{"compound": "In6Se3S5", "space_group": "R3m, no. 160", "method": "HISS", "density of states within about 0.4 eV of the Fermi level [states/eV per atom]": 0.280}
{"compound": "Mg3PtGa3Ge2", "space_group": "P-62m, no. 189", "system": "As replacing Ge (As_Ge), 16.7% As", "method": "HSE06", "remark": "doubtful", "density of states within about 0.4 eV of the Fermi level [states/eV per atom]": 0.130}
{"compound": "InGa3N4", "space_group": "Pmm2", "system": "neutral N vacancy (next to 2 Ga and 2 In), 32-atom cell", "method": "v2-sregTM", "remark": "doubtful", "net spin moment of the cell [μB]": 0.109, "largest spin moment on one atom [μB]": 0.016}
{"compound": "In2Ga2AlN5", "space_group": "C2, no. 5", "system": "(100) slab, 11.1 Å film", "method": "PBEsol", "electron affinity [eV]": 3.8}
{"compound": "LiBaBO3", "space_group": "P21/c", "system": "Mn substituting for Li, 1 in 4", "method": "r2SCAN", "remark": "doubtful", "theoretical widest gap near the Fermi level [eV]": 1.610}
{"compound": "CoAl2TeO8", "space_group": "Cmmm, no. 65", "method": "MS0", "largest spin moment on one atom [μB]": 0.578}
{"compound": "Ru3PtAl4", "space_group": "R-3m", "system": "(11-20) surface, 6.3 Å film", "method": "PBEsol+DMFT", "largest lasting moment of a d shell in the paramagnet [μB]": 0.192, "largest instantaneous moment of a d shell [μB]": 1.435, "mass enhancement of the quasiparticles": 1.187}
{"compound": "MgPdGa", "space_group": "P-62m, no. 189", "system": "(10-10) slab, 8.5 Å film", "method": "SOGGA", "work function [eV]": 4.2}
{"compound": "NbTe2", "space_group": "P6_3/mmc, no. 194", "method": "OFR2", "remark": "doubtful: it includes the strain energy of another functional's geometry", "formation energy [eV per atom]": -0.5}
{"compound": "MgOsO4", "space_group": "Cmmm, no. 65", "system": "(010) slab, 9.7 Å film", "method": "rev-vdW-DF2", "work function [eV]": 5.9}
{"compound": "BaAg2GeS4", "space_group": "I222, no. 23", "system": "neutral S vacancy (V_S), 32-atom cell, from the pure elements", "method": "HSE06", "remark": "doubtful: it includes the strain energy of another functional's geometry", "formation energy [eV]": 1.9}
{"compound": "GaAl4P2Sb3", "space_group": "Cm", "system": "(010) surface, 4.2 Å film", "method": "rev-vdW-DF2", "remark": "doubtful: it includes the strain energy of another functional's geometry", "surface energy [J/m²]": 0.6}